DFT results

formula; space group; method; bulk modulus B [GPa]
PdCoFe2; Pmma, No. 51; PET-OMat-S (machine-learned potential); 166
SnSi2Ge3; Imm2, No. 44; DFT-PBEsol; 70